DFT results

We ran HSE06 on Rb6Al3H4F11 in P-42m and found that its calculated band-gap energy is 7.1 eV.
We ran r²SCAN on CsCu2NbO4 in I4/mcm and found that its D_calc is 3.98 g/cm3, its decomposition energy (negative if stable) is 131 meV/atom and its atomisation energy per atom is 5.04 eV/atom.
We ran r²SCAN on the (11-20) surface of Li3Ti3Ta5Ir8Si8 in R3m and found that its γ_surf is 2.4 J m-2.
We ran optB86b-vdW on SbSe2 in C2/m and found that its volume is 27 Å3/atom.
When the (312) surface of Ho2Pt in I4/mcm (another cut) is calculated with r²SCAN, the γ_surf is 1.0 J m-2.
When antifluorite Mg2C is calculated with r²SCAN, the D_calc is 2.53 g/cm3, the decomposition energy (negative if stable) is 161 meV/atom and the atomisation energy per atom is 3.52 eV/atom. Measurements on it find a density of 2.503 g/cm³ (cubic).
We ran r²SCAN on Ta12Sn6N5 in C2/m (spin-unpolarized) and found that its volume is 17 Å3/atom.
We ran r2SCAN, without spin-orbit coupling, averaged at 300 K, over all directions on Ca3PbCdS5 in Cm and found that its mean hole effective mass m_h* is 0.37 mₑ.
When SrCu2O3 in Cmmm is calculated with r2SCAN+U, the D_calc is 5.50 g/cm3 and the decomposition energy (negative if stable) is 10 meV/atom.
We ran r²SCAN on HgCdIn6Ge6Sb2O28 in P1 and found that its volume is 11 Å3/atom.
When BaHgS2 in I4/mcm is calculated with DD-r2SCANH with spin-orbit coupling, the E_g^dir − E_g (DD-r2SCANH) is 0.10 eV.
We ran r2SCAN+rVV10 on Cs3Ga13As10 in R-3 and found that its G is 39 GPa and its elastic modulus is 94 GPa.
We ran r²SCAN on the (102) surface of ZrCuH in P4/nmm and found that its vacuum work function is 4.0 eV.
When SbBO3 in P21/c is calculated with r²SCAN, the K_0 is 23 GPa.
We ran G₀W₀@r2SCAN on ordered CdTe0.5S0.5 in R3m (start: r²SCAN) and found that its smallest direct quasiparticle gap from G0W0 on top of r2SCAN is 1.16 eV and its offset of the smallest direct gap above the band gap in G0W0 starting from r2SCAN is 0.00 eV.
When ZnSiF6(01-12) in R-3 is calculated with HSE06, as a correction to r2SCAN+rVV10, the ionization energy (HSE06) is 11.86 eV and the HSE06 electron affinity of the most stable surface is 3.24 eV.
We ran r2SCAN+rVV10, with faces that a learned potential relaxed and DFT didn't on BaLa8 in P-3 and found that its E_form of a 5 nm particle from MLFF-relaxed slabs not re-relaxed in DFT is 0.220 eV/atom.
When Hf9AlSi4 in Fmmm is calculated with r²SCAN, the decomposition energy (negative if stable) is 35 meV/atom and the total density of states (TDOS) at E_F is 0.37 per eV per atom.
We ran r²SCAN on CsSrRu4As4 in P4/mmm and found that its volume is 22 Å3/atom.
When Ni3Cu2Pb in P4/nmm is calculated with r²SCAN, the ⟨γ⟩_Wulff is 0.56 J m-2, the Wulff area fraction of the main facet family is 73 %, the ECS flatness is 5.5, the elongation of the crystal's equilibrium form is 1, the Wulff shape sphericity Ψ is 0.60 and the ΔE_f (5 nm particle) is 0.189 eV/atom.
When NaLi10Ca4NbSi4S20 in I-42m is calculated with HSE06, the calculated band gap with SOC is 2.64 eV.
We ran r²SCAN on LuSi in Pnma and found that its average vacancy-set energy is 2.17 eV.
We ran r²SCAN on half-Heusler LiZnAs in F-43m and found that its shallow-donor binding energy in the hydrogenic effective-mass approximation is 5.0 meV, its donor Bohr radius is 91.3 Å and its static permittivity ε_s in the screened Coulomb potential of a point charge is 15.9.
We ran r²SCAN on Cs2Ca4SiAs2 in P-3m1 and found that its D_calc is 3.03 g/cm3 and its atomisation energy per atom is 3.04 eV/atom.
We ran HSE06 on BaTe in R-3m and found that its calculated band-gap energy is 2.1 eV.
We ran r²SCAN on Ti3In2Sn in P4/mmm and found that its D_calc is 7.06 g/cm3, its decomposition energy (negative if stable) is 71 meV/atom, its atomisation energy per atom is 3.93 eV/atom and its total density of states (TDOS) at E_F is 0.53 per eV per atom.
When Ta3In2C2(01-12) in P-3m1 (slab: large) is calculated with RPBE, the RPBE E_ad(CO) is -1.18 eV.
We ran r²SCAN on the (011) surface of FeCoB in Ima2 and found that its γ_surf is 2.9 J m-2.
We ran HSE06 on ZnBeO2 in P41212 and found that its net spin moment is 0.0 μ_B/atom.
When Ni5SiO7 in R3m is calculated with r2SCAN+U, the calculated band-gap energy is 2.6 eV.
We ran r2SCAN+rVV10 on BaSrSi2N4 in Pbca and found that its formation energy from the elements is -1.4 eV/atom.
When SrCaLaBiO6 in Pc is calculated with HSE06, the calculated minimum direct band gap is 4.13 eV and the calculated band gap with SOC is 3.94 eV.